[HSE06 on r2SCAN geometries] amorphous InGaZnO4 of low density (5.24 g/cm³), Zn atom (bonded to 4 O; 3.74 Å from the defect) at interstitial H (charge -1; as a hydroxyl; nearest metals Ga at 2.4 Å, Zn at 2.5 Å, Ga at 3.1 Å, Ga at 3.6 Å and Zn at 3.6 Å) (remark: such values missed their lab check; a learned potential made the glass; it may ionize in a larger cell; metals trap two of the electrons, and in HSE06 such forms are almost never as stable as charge +1; includes a lasting rearrangement of the glass): quadrupole coupling C_Q of ⁶⁷Zn = 34.3 MHz
[r²SCAN] amorphous In-Ga-Zn oxide (In:Ga:Zn = 3:1:2), Zn atom (bonded to 4 O; 3.70 Å from the defect) at an O vacancy (charge +2; the missing O was bonded to 1 In, 1 Ga and 2 Zn; nearest metals Ga at 1.9 Å, In at 2.4 Å, Zn at 2.4 Å, Zn at 2.9 Å and Zn at 3.0 Å) (remark: such values missed their lab check; a learned potential made the glass; includes a lasting rearrangement of the glass): quadrupole coupling C_Q of ⁶⁷Zn = 17.0 MHz, field-gradient asymmetry η = 0.62
[r²SCAN] amorphous In-Ga-Zn oxide (In:Ga:Zn = 1:1:4), Zn atom (neighbours O at 1.92, 2.01 and 2.01 Å; H at 1.66 Å; nearest metal Zn at 2.57 Å; 1.66 Å from the defect) at interstitial H (charge -1; as H on metal; nearest metals Zn at 1.7 Å, Zn at 1.8 Å, Zn at 2.4 Å, Zn at 2.6 Å and Zn at 2.6 Å) (remark: such values missed their lab check; a learned potential made the glass; usually not the lowest form at this charge): quadrupole coupling C_Q of ⁶⁷Zn = -19.9 MHz, field-gradient asymmetry η = 0.27
[r2SCAN with semicore states] amorphous 3:1:1 indium-gallium-zinc oxide, Zn atom (bonded to 5 O at 1.92 to 2.28 Å), pristine, quenched model 1 (remark: such values missed their lab check; a learned potential made the glass): quadrupole coupling C_Q of ⁶⁷Zn = -22.3 MHz
[LAK on r2SCAN geometries] amorphous 1:1:2 indium-gallium-zinc oxide, Zn atom (bonded to 4 O; 2.87 Å from the defect) at an O vacancy holding one H (charge +1; as H on metal; the missing O was bonded to 1 In, 1 Ga and 2 Zn; nearest metals Zn at 1.6 Å, In at 2.0 Å, Ga at 2.5 Å, Zn at 3.1 Å and Zn at 3.3 Å) (remark: such values missed their lab check; a learned potential made the glass; includes a lasting rearrangement of the glass): quadrupole coupling C_Q of ⁶⁷Zn = -34.8 MHz
[r²SCAN] amorphous oxide of Ga and Zn in the atomic ratio 1:2, Zn atom (bonded to 5 O; to 4 O without the defect; 2.55 Å from the defect) at interstitial H (charge +1; as a hydroxyl; nearest metals Zn at 2.5 Å, Zn at 2.5 Å, Zn at 2.7 Å, Zn at 2.9 Å and Zn at 3.2 Å) (remark: such values missed their lab check; a learned potential made the glass; includes a lasting rearrangement of the glass): quadrupole coupling C_Q of ⁶⁷Zn = -18.5 MHz, field-gradient asymmetry η = 0.33
[r²SCAN] amorphous oxide of In and Zn in the atomic ratio 1:1, Zn atom (bonded to 3 O; to 4 O without the defect; 3.21 Å from the defect) at interstitial H (charge -1; as a hydroxyl; nearest metals Zn at 2.2 Å, Zn at 2.4 Å, In at 2.6 Å, In at 2.6 Å and In at 2.7 Å) (remark: such values missed their lab check; a learned potential made the glass; metals trap two of the electrons, and in HSE06 such forms are almost never as stable as charge +1; includes a lasting rearrangement of the glass): quadrupole coupling C_Q of ⁶⁷Zn = 23.8 MHz, field-gradient asymmetry η = 0.07
[LAK on r2SCAN geometries] amorphous In-Zn oxide (In:Zn = 1:3), Zn atom (bonded to 4 O; 3.57 Å from the defect) at an O vacancy (charge +2; the missing O was bonded to 4 Zn; nearest metals Zn at 2.4 Å, Zn at 2.5 Å, Zn at 2.6 Å, Zn at 2.6 Å and Zn at 3.3 Å) (remark: such values missed their lab check; a learned potential made the glass; includes a lasting rearrangement of the glass; the sign means little, as η is near 1): quadrupole coupling C_Q of ⁶⁷Zn = 21.0 MHz